Computed values

As2K (space group C2/m); r2SCAN+rVV10; mass per unit volume: 3.66 g/cm^3; energy relative to the most stable decomposition products: 10 meV atom⁻¹; atomisation energy per atom: 2.81 eV atom⁻¹
Al2CaO7Pm2 (space group I4/mmm); DFT-r2SCAN; mass per unit volume: 6.09 g/cm^3; energy relative to the most stable decomposition products: 22 meV atom⁻¹
F7Mo2Na (space group Fm-3m); r2SCAN+U; mass per unit volume: 4.19 g/cm^3; energy relative to the most stable decomposition products: 360 meV atom⁻¹
Al9C8Ce2 (space group R3m); DFT-r2SCAN; mass per unit volume: 4.33 g/cm^3; energy relative to the most stable decomposition products: 16 meV atom⁻¹; atomisation energy per atom: 5.63 eV atom⁻¹; electronic density of states at the Fermi level N(EF): 0.14 per eV per atom
Au2Cu3Na5O10 (space group P-1); r2SCAN+rVV10; mass per unit volume: 5.96 g/cm^3; energy relative to the most stable decomposition products: 16 meV atom⁻¹; atomisation energy per atom: 3.78 eV atom⁻¹
CuP2ScZn (space group P3m1); DFT-r2SCAN; mass per unit volume: 4.82 g/cm^3; energy relative to the most stable decomposition products: -22 meV atom⁻¹; atomisation energy per atom: 4.06 eV atom⁻¹; electronic density of states at the Fermi level N(EF): 0.01 per eV per atom
CrO5V (space group Pnma); r2SCAN+rVV10; mass per unit volume: 3.53 g/cm^3; atomisation energy per atom: 5.46 eV atom⁻¹
InIrZn2 (space group Cmcm); DFT-r2SCAN; mass per unit volume: 10.32 g/cm^3; atomisation energy per atom: 3.31 eV atom⁻¹; electronic density of states at the Fermi level N(EF): 0.334 per eV per atom
FK2MnP (space group P4/nmm); DFT-r2SCAN; mass per unit volume: 2.76 g/cm^3; energy relative to the most stable decomposition products: 32 meV atom⁻¹; atomisation energy per atom: 3.40 eV atom⁻¹
Al2O6W (space group P4_2/mnm); DFT-PBE; mass per unit volume: 6.22 g/cm^3; energy relative to the most stable decomposition products: 51 meV atom⁻¹; atomisation energy per atom: 6.36 eV atom⁻¹
MoS3 (space group Im-3); DFT-PBE; mass per unit volume: 4.29 g/cm^3; energy relative to the most stable decomposition products: 320 meV atom⁻¹; atomisation energy per atom: 4.22 eV atom⁻¹; electronic density of states at the Fermi level N(EF): 0.20 per eV per atom
GdIn4Rh5 (space group P4/m); DFT-r2SCAN; mass per unit volume: 10.94 g/cm^3; energy relative to the most stable decomposition products: 7 meV atom⁻¹; atomisation energy per atom: 4.68 eV atom⁻¹; electronic density of states at the Fermi level N(EF): 0.31 per eV per atom
CCaO3 (space group P6_322); optB86b-vdW; mass per unit volume: 2.68 g/cm^3; energy relative to the most stable decomposition products: 15 meV atom⁻¹; vs lab value: CCaO3 (trigonal (marble), R-3c): density = 2.71 g/cm³
Ni3ZnAl2 (space group P-3m1); DFT-PBE; mass per unit volume: 6.75 g/cm^3; atomisation energy per atom: 4.23 eV atom⁻¹; electronic density of states at the Fermi level N(EF): 0.49 per eV per atom
CCl2OPt (space group I-4m2); r2SCAN+D4; mass per unit volume: 4.14 g/cm^3
Al2MgS4 (space group Pmn2_1); r2SCAN+rVV10; mass per unit volume: 2.26 g/cm^3; energy relative to the most stable decomposition products: 34 meV atom⁻¹; atomisation energy per atom: 4.47 eV atom⁻¹
S5SnTb2 (space group Pbam); DFT-r2SCAN; mass per unit volume: 5.91 g/cm^3; energy relative to the most stable decomposition products: 8 meV atom⁻¹; vs lab value: density = 6.002 g/cm³ (orthorhombic, from X-ray cell)
Cd2MnO4 (space group I41/amd); r2SCAN+U; mass per unit volume: 6.45 g/cm^3; energy relative to the most stable decomposition products: 261 meV atom⁻¹; electronic density of states at the Fermi level N(EF): 0.05 per eV per atom
tetragonal ClOY; DFT-r2SCAN; mass per unit volume: 4.59 g/cm^3; energy relative to the most stable decomposition products: 16 meV atom⁻¹
FeMnO4Y (space group P2/m); DFT-r2SCAN; mass per unit volume: 4.94 g/cm^3; energy relative to the most stable decomposition products: 31 meV atom⁻¹; atomisation energy per atom: 5.89 eV atom⁻¹
SiN (space group Cmc21); DFT-PBE; mass per unit volume: 2.71 g/cm^3; energy relative to the most stable decomposition products: 118 meV atom⁻¹; atomisation energy per atom: 5.73 eV atom⁻¹; vs lab value: SiN (phase not stated): density = 3.17 g/cm³ (silicocyanogen, (Si2N2)x)
F6Fe2K (space group P-31m); r2SCAN+rVV10; mass per unit volume: 3.20 g/cm^3; atomisation energy per atom: 4.47 eV atom⁻¹; electronic density of states at the Fermi level N(EF): 0.74 per eV per atom
Sc3Hf2Si3 (space group Cmcm); DFT-r2SCAN; mass per unit volume: 6.36 g/cm^3; atomisation energy per atom: 5.64 eV atom⁻¹; electronic density of states at the Fermi level N(EF): 0.471 per eV per atom
AsCsO6Te (space group Imma); DFT-r2SCAN; mass per unit volume: 5.96 g/cm^3; atomisation energy per atom: 3.91 eV atom⁻¹